Calculated properties

compound, space group, case, method, surface energy of the most stable (010) termination in the Bi-rich limit [J m⁻²]
CaBi2, Cmcm, "face: (0 1 0), rich: Bi", r2SCAN+rVV10, 0.54